KRbGeI4 (Cmcm) | r²SCAN (remark: doubtful: the cell and its end members may not have kept one structure) | ΔH_mix relative to Rb2GeI4 (I4/mmm) and K2GeI4 (I4/mmm) 0.878 meV per atom